Calculated properties

Within r2SCAN+rVV10, C10H6Br4Cl2CoN2 (P-4b2) is found to have an electrons per atom (filled shells, Co 3d) of 7.3, a band centre from the valence band top (filled shells, Co 3d) of -1.97 eV, an electrons per atom (filled shells, C 2p) of 2.7, a band centre from the valence band top (filled shells, C 2p) of -5.94 eV, an electrons per atom (filled shells, N 2p) of 3.5 and a band centre from the valence band top (filled shells, N 2p) of -5.21 eV.

Within r2SCAN+rVV10, ClInO (Pmmn, orthorhombic) is found to have an electrons per atom (filled shells, In 5s) of 0.6, a band centre from the valence band top (filled shells, In 5s) of -4.58 eV, an electrons per atom (filled shells, In 5p) of 0.8, a band centre from the valence band top (filled shells, In 5p) of -2.60 eV, an electrons per atom (filled shells, O 2p) of 4.9 and a band centre from the valence band top (filled shells, O 2p) of -1.83 eV.

Within r2SCAN, Ag5ScSe4 (C2/m, monoclinic) is found to have an electrons per atom (filled shells, Ag 4d) of 9.8, a band centre from the Fermi level (filled shells, Ag 4d) of -4.07 eV, an electrons per atom (filled shells, Sc 3d) of 1.6, an electrons per atom (filled shells, Se 4p) of 4.9 and a band centre from the Fermi level (filled shells, Se 4p) of -3.04 eV.

HgSc2Tl (Fm-3m, cubic) was studied in r2SCAN, where its electrons per atom (filled shells, Tl 6p) equals 3.0 and its band centre from the Fermi level (filled shells, Tl 6p) equals -2.32 eV.

CaIn4Ir (Pmma, orthorhombic) was studied in r2SCAN, where its electrons per atom (filled shells, Ir 5d) equals 8.2, its band centre from the Fermi level (filled shells, Ir 5d) equals -2.63 eV, its electrons per atom (filled shells, In 5s) equals 1.1, its band centre from the Fermi level (filled shells, In 5s) equals -5.75 eV, its electrons per atom (filled shells, In 5p) equals 2.2 and its band centre from the Fermi level (filled shells, In 5p) equals -3.18 eV.

IrMnO6Sr2 (I4/m, tetragonal) was studied in r2SCAN+U, where its electrons per atom (filled shells, Mn 3d) equals 4.9, its band centre from the Fermi level (filled shells, Mn 3d) equals -4.35 eV, its electrons per atom (filled shells, Ir 5d) equals 6.3, its band centre from the Fermi level (filled shells, Ir 5d) equals -4.98 eV, its electrons per atom (filled shells, O 2p) equals 5.1 and its band centre from the Fermi level (filled shells, O 2p) equals -3.96 eV.

OTi (P1, triclinic) was studied in r2SCAN+U, where its electrons per atom (filled shells, Ti 3d) equals 2.5, its band centre from the valence band top (filled shells, Ti 3d) equals -2.67 eV, its electrons per atom (filled shells, O 2p) equals 5.0 and its band centre from the valence band top (filled shells, O 2p) equals -6.38 eV.

Within r2SCAN, InNiPtSc (F-43m, cubic) is found to have an electrons per atom (filled shells, Sc 3d) of 1.9, a band centre from the Fermi level (filled shells, Sc 3d) of -2.67 eV, an electrons per atom (filled shells, Ni 3d) of 8.9, a band centre from the Fermi level (filled shells, Ni 3d) of -1.71 eV, an electrons per atom (filled shells, Pt 5d) of 9.0 and a band centre from the Fermi level (filled shells, Pt 5d) of -3.78 eV.

Within r2SCAN+rVV10, Ta2NiSe6 (C2/m) is found to have an electrons per atom (filled shells, Ni 3d) of 8.8, a band centre from the Fermi level (filled shells, Ni 3d) of -1.92 eV, an electrons per atom (filled shells, Ta 5d) of 3.8, an electrons per atom (filled shells, Se 4p) of 4.4 and a band centre from the Fermi level (filled shells, Se 4p) of -3.35 eV.

Within r2SCAN, CoPd2Sn4 (R-3m) is found to have an electrons per atom (filled shells, Sn 5p) of 2.5 and a band centre from the Fermi level (filled shells, Sn 5p) of -3.38 eV.

Within r2SCAN+rVV10, AcAgBr6Rb2 (P21/c, monoclinic) is found to have an electrons per atom (filled shells, Rb 4p) of 6.0, a band centre from the valence band top (filled shells, Rb 4p) of -9.71 eV, an electrons per atom (filled shells, Ag 4d) of 9.9, a band centre from the valence band top (filled shells, Ag 4d) of -1.77 eV, an electrons per atom (filled shells, Ac 6d) of 1.7 and an electrons per atom (filled shells, Ac 5f) of 0.4.

MgOSc4 (C2/c, monoclinic) was studied in r2SCAN, where its electrons per atom (filled shells, Sc 3d) equals 1.9, its band centre from the Fermi level (filled shells, Sc 3d) equals -0.99 eV, its electrons per atom (filled shells, O 2p) equals 5.0 and its band centre from the Fermi level (filled shells, O 2p) equals -6.38 eV.